Simulation summary

| crystal | symmetry | system | theory | remark | result |
|---|---|---|---|---|---|
| intermetallic Sc$_{6}$Zn$_{5}$Sn | Cmmm | (010) face, 14.2 Å film | LDA | - | N(E) within ~0.2 eV of E$_{F}$ 1.074 states/eV per atom |
| intermetallic Ru$_{4}$Ni | Immm | (010) face, 5.5 Å film | r²SCAN | - | N(E) within ~0.2 eV of E$_{F}$ 1.589 states/eV per atom |
| PdNiSn4 | P4/mmm | (101) surface, 11.0 Å film | HSE | - | N(E) within ~0.2 eV of E$_{F}$ 0.417 states/eV per atom |
| BaNbRhAs$_{2}$ (barium niobium rhodium arsenide) | I$\bar{4}$m2 | (100) face, 6.1 Å film | r²SCAN | - | N(E) within ~0.2 eV of E$_{F}$ 0.635 states/eV per atom |
| intermetallic Au$_{6}$AgIn$_{2}$ | P4$_{2}$/mnm | (100) face, 13.3 Å film | r²SCAN | - | N(E) within ~0.2 eV of E$_{F}$ 0.339 states/eV per atom |
| FeSi-type PdAl | - | (110) face, 6.9 Å film | r²SCAN | - | N(E) within ~0.2 eV of E$_{F}$ 0.405 states/eV per atom |
| IrB (iridium boride) | Pnma | - | LDA | - | N(E) within ~0.2 eV of E$_{F}$ 0.118 states/eV per atom |
| intermetallic Sc$_{2}$NiGa | - | (110) slab, about 9 Å thick (on the ordered crystal's own axes) | HISS | - | N(E) within ~0.2 eV of E$_{F}$ 0.571 states/eV per atom |
| Nb4Mn5Al | P4/mmm | (110) surface, 4.3 Å film | GGA-PBEsol | - | N(E) within ~0.2 eV of E$_{F}$ 1.128 states/eV per atom; spin polarization P close to the Fermi level -28.70 %; largest atomic spin magnetic moment 2.028 μB |
| intermetallic NiAl$_{2}$ | Immm | (100) face, 6.2 Å film | TM | - | N(E) within ~0.2 eV of E$_{F}$ 0.388 states/eV per atom |
| MgAuCu2 | I4/mmm | (100) surface, 5.8 Å film | GGA-PBEsol | - | N(E) within ~0.2 eV of E$_{F}$ 0.337 states/eV per atom |
| RuNi4Al5 | C2/m | - | GGA-PBEsol | - | N(E) within ~0.2 eV of E$_{F}$ 0.490 states/eV per atom; Hill shear modulus 74.43 GPa; E$_{VRH}$ 196.3 GPa; Poisson's ratio ν$_{H}$ in the Hill approximation 0.319; speed of sound (longitudinal, polycrystalline) 6.573 km/s; isotropic aggregate V$_{S}$ 3.390 km/s |
| MgLaIrGe$_{2}$ (magnesium lanthanum iridium germanide) | I$\bar{4}$m2 | (100) face, 8.3 Å film | optB86b-vdW | - | N(E) within ~0.2 eV of E$_{F}$ 0.648 states/eV per atom |
| InGaAs2 | R-3m | (11-20) surface, 9.6 Å film | HSE | - | N(E) within ~0.2 eV of E$_{F}$ 0.128 states/eV per atom |
| intermetallic WPt$_{2}$ | Immm | (010) face, 5.9 Å film | r2SCAN+SOC | - | N(E) within ~0.2 eV of E$_{F}$ 1.073 states/eV per atom |
| intermetallic Y$_{3}$RhPd$_{2}$Sn$_{3}$ | P$\bar{6}$2m | (10$\bar{1}$0) face, 13.0 Å film | HSE | - | N(E) within ~0.2 eV of E$_{F}$ 0.362 states/eV per atom |
| intermetallic Pd$_{4}$Cu$_{3}$Al$_{2}$ | P$\bar{3}$m1 | (10$\bar{1}$1) face, 9.9 Å film | GGA-PBEsol | doubtful | N(E) within ~0.2 eV of E$_{F}$ 0.425 states/eV per atom |
| intermetallic Zr$_{3}$Ir | I$\bar{4}$2m | (101) face, 12.5 Å film | HISS | - | N(E) within ~0.2 eV of E$_{F}$ 0.827 states/eV per atom |
| LaZn2In | - | (001) film, about 8 Å thick (on the ordered crystal's own axes) | r²SCAN | - | N(E) within ~0.2 eV of E$_{F}$ 0.581 states/eV per atom |
| Co2Cu5 | C2/m | (001) surface, 7.6 Å film | HSE | - | N(E) within ~0.2 eV of E$_{F}$ 0.280 states/eV per atom; spin polarization P close to the Fermi level -11.71 %; largest atomic spin magnetic moment 1.994 μB |
| intermetallic Sr$_{2}$Ag$_{3}$In$_{6}$ | P$\bar{6}$2m | (10$\bar{1}$0) face, 21.9 Å film | GGA-PBEsol | doubtful | N(E) within ~0.2 eV of E$_{F}$ 0.388 states/eV per atom |
| TiNb$_{3}$C$_{2}$P$_{2}$ | P3m1 | (11$\bar{2}$0) face, 6.5 Å film | HSE12s | - | N(E) within ~0.2 eV of E$_{F}$ 0.444 states/eV per atom |
| intermetallic NiCu$_{2}$Al$_{2}$ | - | (010) slab, about 7 Å thick ({001} on the underlying tetragonal axes), with Ga for the outermost Al | SG4 | - | N(E) within ~0.2 eV of E$_{F}$ 0.382 states/eV per atom |
| intermetallic Ti$_{3}$Cu$_{2}$ | I4/mmm | - | HSEsol | - | N(E) within ~0.2 eV of E$_{F}$ 0.773 states/eV per atom |
| intermetallic Ni$_{3}$CuAl$_{2}$ | P4/mmm | (101) face, 8.2 Å film | r2SCAN+rVV10 | - | N(E) within ~0.2 eV of E$_{F}$ 0.534 states/eV per atom |
| intermetallic Ca$_{2}$IrZn$_{6}$ | P$\bar{3}$m1 | - | GGA-PBEsol | doubtful | N(E) within ~0.2 eV of E$_{F}$ 0.332 states/eV per atom |
| intermetallic NbV$_{2}$W$_{3}$Mo$_{6}$ | Cmmm | (010) face, 4.7 Å film | MS-PBEl | - | N(E) within ~0.2 eV of E$_{F}$ 1.401 states/eV per atom |
| intermetallic Rh$_{2}$Al$_{3}$ | P$\bar{3}$m1 | (0001) face, 10.2 Å film | r2SCAN+SOC | - | N(E) within ~0.2 eV of E$_{F}$ 0.496 states/eV per atom |
| HfCoGe (hafnium cobalt germanide) | Pnma | (100) face, 9.6 Å film | HSE | - | N(E) within ~0.2 eV of E$_{F}$ 0.348 states/eV per atom |
| BaPd2Sn2 | P4/nmm | (100) surface, 4.7 Å film | r²SCAN | - | N(E) within ~0.2 eV of E$_{F}$ 0.595 states/eV per atom |
| Ir4CoAl5 | P4/mmm | (110) surface, 4.2 Å film | GGA-PBEsol | - | N(E) within ~0.2 eV of E$_{F}$ 0.865 states/eV per atom; spin polarization P close to the Fermi level -31.81 %; largest atomic spin magnetic moment 1.146 μB |
| intermetallic Nb$_{5}$Ni | - | (010) slab, about 13 Å thick ({110} on the underlying cubic axes) | GGA-PBEsol | - | N(E) within ~0.2 eV of E$_{F}$ 1.184 states/eV per atom |